Computed values

[ωB97X-D3(BJ)] gaseous ZrClBr2⁺, singlet, cation of: dibromochlorozirconium: ZPE correction = 0.089 eV
[ωB97X-D3(BJ)] gaseous PbF3⁻, singlet, anion of: lead trifluoride: ZPE correction = 0.109 eV
[ωB97X-D3(BJ)] gaseous Sn(SH)⁺, singlet, cation of: (sulfanyl)tin: ZPE correction = 0.227 eV
[ωB97X-D3(BJ)] gaseous WI6, name: tungsten hexaiodide (remark: the neutral has a lower form): ZPE correction = 0.095 eV, highest ν_harm = 200 cm⁻¹